First-principles data

| crystal | space group | system | functional | remark | result |
|---|---|---|---|---|---|
| Sr5N2S2 | #12 | - | mTASK | - | calculated band gap 3.00 eV |
| Ba4Cd4P4Br3Cl | #160 | - | LDA | doubtful: it includes the strain energy of another functional's geometry | E_form -1.22 eV/atom |
| Na4MgZnCl4Br4 | #71 | - | HSE06 | - | mean bond length at the Zn site for 6-fold coordination 2.604 Å |
| Cd6S5Se | R3 | neutral S vacancy (site 3 of 3), 24-atom cell, from the pure elements | rev-vdW-DF2 | doubtful: it includes the strain energy of another functional's geometry | defect formation energy 2.71 eV |
| Hf3Si | Pm-3m | (111) surface, 9.7 Å film | GAM | doubtful: it includes the strain energy of another functional's geometry | surface energy σ 2.03 J/m2 |
| NbPd | - | (100) film, thickness ≈ 9 Å, indices referred to the ordered cell, V substituted for the outermost Nb | PBEsol | - | DOS within ~0.2 eV of EF 1.061 states/eV per atom; degree of spin polarisation around EF 8.25 %; largest local magnetic moment (spin contribution) 0.656 μ_B |
| Na2MgSnSe4 | #82 | - | PET-OMAD-S (machine-learned potential) | - | lowest optical-branch frequency at the BZ center (negative for an imaginary mode) 59.37 cm^-1 |
| Ru3PtGa4 | R-3m | Si substituting for Ga (14-fold site), 1 in 16 | GAM | doubtful: it includes the strain energy of another functional's geometry | ΔE_sub -1.09 eV |
| Nb2Si | I4/mcm | - | HSE12 | - | DOS within ~0.4 eV of EF 0.453 states/eV per atom |
| In2Al3P2As3 | #5 | - | PBEsol | - | bulk modulus 71 GPa |
| Hf5Ge3 | P63/mcm | Nb substituting for Hf (8-fold site), 1 in 20 | HSE06 | - | DOS within ~0.4 eV of EF 0.377 states/eV per atom |
| VPtSSe3 | #8 | sheet, 2 ML | r²SCAN+D3(BJ) | - | cleavage energy Ecl 0.46 J/m2 |
| LiBrF4 | I-4 | S substituting for Br, 25% S | HSE06 | - | a-axis lattice constant 6.520 Å; unit-cell edge length c 4.584 Å; mean distance between the dopant and its 4 nearest neighbours 1.757 Å; per-atom volume change ΔV/V0 -1.742 % |
| Sr3P2 | #164 | neutral xenon interstitial, 30-atom simulation cell, P-rich chemical potentials | HSE06 | doubtful: it includes the strain energy of another functional's geometry | defect formation energy 2.82 eV |
| K2CuP | #63 | - | r²SCAN+D3(BJ) | - | calculated largest gap near EF 1.310 eV; calculated energy gap between occupied and unoccupied states 1.310 eV |
| Nb3Pd2 | #139 | - | optB88-vdW | doubtful: it includes the strain energy of another functional's geometry | E_form -0.24 eV/atom |